With r2SCAN+DMFT at 600 K, paramagnetic, we obtain for cubic perovskite BaNbO3 (Pm-3m, no. 221) (double counting: following, kelvin: 600) a DMFT bandgap Eg in the PM phase of 0.0 eV and a ratio of the DMFT effective mass to the band mass of 1.26. Calculations on a (001)-oriented surface of KAgTa2Si4O14 (Cmm2, no. 35) with r²SCAN yield a surface energy of 0.57 J m-2. With r²SCAN, we obtain for Cs3Ge (P1, no. 1) (wavelength: 555, thickness: 200) an absolute reflectance anisotropy between polarizations at 555 nm of 4 points. With r²SCAN, we obtain for HgS2 (Pnnm) an average volume per atom of 25.5 Å^3/atom. In the lab, TiP2O7 (cubic, Pa-3) shows a density of 3.106 g/cm³ (x-ray data). Calculations on titanium(IV) pyrophosphate (Pc, no. 7) with r2SCAN+rVV10 yield a mass per unit volume of 2.80 g/cc, an energy above the convex hull of competing phases of 116 meV/atom and an E_coh per atom of 5.80 eV per atom. Calculations on Ni5MnTi2O12 (P1, no. 1) (double counting: following, bands: r2scan, kelvin: 600, wavelength: 633) with r2SCAN+DMFT at 600 K with no U on the anions, paramagnetic, at long wavelengths yield a n(ω→0) from DMFT of 2.73. Calculations on 3R-LaCuO2 with PBEsol, with HSE06's band energies yield an acoustic-phonon resistivity share ρac/ρ for electrons (nearest 5%) of 10 %, an electron transport relaxation time τe of 11 fs, a mobility of electrons along the most favourable axis, calculated with full matrix elements of 30 cm² V⁻¹ s⁻¹, a magnitude of the Seebeck coefficient at an electron concentration of 10¹⁸ cm⁻³ in that model of 520 μV K⁻¹, a DOS effective mass m*d of electrons with HSE06 band energies of 1.74 mₑ and an ab-plane electron mobility μe for tetragonal, trigonal or hexagonal symmetry of 30 cm² V⁻¹ s⁻¹. Calculations on TiTaO4 (Cmm2, no. 35) with r²SCAN yield an average volume per atom of 11.2 Å^3/atom. With r²SCAN, we obtain for Be3CoS4 (P3m1, no. 156) a bulk modulus B of 88 GPa. With r2SCAN+rVV10, we obtain for LaCd2ZnP3 (Cmcm, no. 63) (temperature: 300) a largest principal value of the r2SCAN BTE lattice thermal conductivity tensor at 300 K of 7.29 W/(m·K), an isotopically pure average lattice thermal conductivity at 300 K (r2SCAN, BTE) of 5.37 W/(m·K), a r2SCAN BTE 4ph share of heat-carrying phonon scattering at T = 300 K of 8.0 %, a r2SCAN BTE mean free path Λ50 at 50% thermal conductivity accumulation at 300 K of 27.7 nm, a κL along a at 300 K (BTE, r2SCAN) of 7.29 W/(m·K) and a lattice thermal conductivity along the b axis at 300 K (BTE, r2SCAN) of 6.87 W/(m·K). Calculations on AlTiSbO6 (P42nm, no. 102) with r²SCAN yield an average volume per atom of 10.3 Å^3/atom. Calculations on Ti4N3 (Cmmm) with r²SCAN yield a ΔHf of -1.74 eV per atom.